DFT results

r²SCAN+rVV10 predicts that orthorhombic As1 Li1 Na2 [No. 63] has a theoretical direct band gap of 1.07 eV.
G₀W₀@HSE06 gives calcite-type chromium borate a smallest same-spin direct gap from G0W0 on top of HSE06 of 5.08 eV, a spin splitting of the conduction band edge (HSE06+G0W0) of 0.69 eV, a G0W0 quasiparticle band gap with an HSE06 starting point of 5.03 eV and a VBM exchange splitting ΔE_ex (G₀W₀/HSE06) of 1.32 eV.
r2SCAN gives orthorhombic Ca1 Ga3 Lu3 Mg2 [No. 38] a K_0 of 60 GPa.
HSE06 predicts that tetragonal Al2 Mg1 Te4 [No. 111] has a theoretical band-gap energy of 2.34 eV.
r2SCAN predicts that Nb2Be17 [R-3m] has a ΔH_f of -0.21 eV/atom.
r2SCAN gives orthorhombic Be1 Ir1 Sr1 [No. 74] a net magnetic moment μ of 0.00 μB per atom.
r2SCAN predicts that tetragonal As1 Bi1 O1 Ra4 [No. 107] has a calculated density of 7.30 g/cc, an energy relative to competing phases of -6 meV per atom and an energy of cohesion of 3.55 eV/atom.
r²SCAN+rVV10 predicts that tetragonal Cu1 K1 S1 [No. 129] has a net magnetic moment μ of 0.00 μB per atom.
r2SCAN gives YNi3Be2 [P6/mmm] a ΔH_f of -0.45 eV/atom.
r2SCAN predicts that cubic Cr4 Cu1 Pd1 S8 [No. 216] has a net magnetic moment μ of 0.67 μB per atom.
r²SCAN+U predicts that orthorhombic Cl3 Cr1 K1 [No. 19] has a net magnetic moment μ of 0.80 μB per atom.
r²SCAN+U predicts that Li2NiSnO4 [P2/m] has an atomic volume of 9.8 Å3/atom.
r2SCAN predicts that Lu6Mn2Fe [P-62m] has a largest atomic magnetic moment of 4.11 μ_B, a saturation magnetisation μ_0M_s of 0.29 T, an absolute spin polarisation at the Fermi level of 2 % and an energy gain of the FM state over the most stable alternative spin configuration of -42 meV per magnetic atom.
PBE gives La4Yb3Rh4Te5 [R-3m] a ΔH_f of -1.22 eV/atom.
r²SCAN+rVV10 gives monoclinic Hg1 Rb2 S2 [No. 12] a K_0 of 16 GPa.
HSE06 predicts that orthorhombic Na2 O3 Ti1 [No. 36] has a theoretical band-gap energy of 5.70 eV.
r²SCAN+U predicts that MnWO3F3 [P1] has a largest atomic magnetic moment of 3.27 μ_B and an energy gain of the FM state over the most stable alternative spin configuration of -1.8 meV per magnetic atom.
r²SCAN+rVV10 gives rhombohedral Bi1 Cs3 Sn3 [No. 161] an atomic volume of 47.4 Å3/atom.
r2SCAN predicts that triclinic Cu1 Ga4 Ni1 S8 [No. 1] has a ΔH_f of -0.67 eV/atom.
PBE predicts that Cu3FeS4 [I-42m] has a theoretical band-gap energy of 0.00 eV.
r²SCAN+rVV10 gives monoclinic Br2 Cs1 Cu2 I1 [No. 11] a ΔH_f of -0.88 eV/atom.
PBE predicts that orthorhombic aluminum oxyfluoride [No. 62] has a ΔH_f of -3.16 eV/atom.
r²SCAN+U predicts that tetragonal Cr1 Cs1 F6 Mn1 [No. 91] has a max. AM spin splitting of 0.14 eV, an average altermagnetic (AM) splitting of opposite-spin bands of 0.025 eV and an E(lowest non-altermagnetic order) − E(lowest altermagnetic order) of 0.8 meV per magnetic atom.
r²SCAN+U gives triclinic As4 O18 Sr3 V2 [No. 1] a net magnetic moment μ of 0.00 μB per atom.
r2SCAN gives rhombohedral B12 H12 I1 K3 [No. 166] a net magnetic moment μ of 0.00 μB per atom.
LDA+U, by the generalised Bloch theorem predicts that trigonal Mn1 O4 Zn3 [No. 156] has a generalized Bloch theorem (GBT) stabilization energy of a spin spiral with respect to the lowest-energy collinear configuration of 10.8 meV per magnetic atom and a real-space period of the spiral magnetic order using the generalised Bloch theorem of 5.0 Å.
r²SCAN+U predicts that trigonal Cr4 Er2 O15 [No. 147] (element: Li) (remark: 4f levels left out) has an average binding energy of interstitial Li of 3.11 eV/atom, an average Li intercalation voltage of 3.11 V, a volumetric strain ΔV/V_0 due to filling with Li of 8.6 %, an energy above competing phases after full Li insertion of 68 meV per atom and an average voltage V_ave on Li uptake of 3.11 V.
r2SCAN predicts that rhombohedral Ba2 Ni1 O6 Sb1 [No. 166] has a theoretical band-gap energy of 1.22 eV.
r²SCAN+D4 gives Zn2Sc2(CN2)5 [C2/m] a calculated density of 3.07 g/cc and an energy relative to competing phases of 49 meV per atom.
r2SCAN gives rhombohedral Mg5 Sn1 Te3 [No. 160] a calculated density of 3.64 g/cc, an energy relative to competing phases of 43 meV per atom and an energy of cohesion of 2.82 eV/atom.
r2SCAN predicts that trigonal Rh3 Ru2 [No. 164] has an atomic volume of 13.7 Å3/atom.
r²SCAN+U predicts that NiCrO3 [R3c] has a calculated density of 5.58 g/cc, an energy relative to competing phases of 55 meV per atom and a N(E_F) of 0.19 per eV per atom.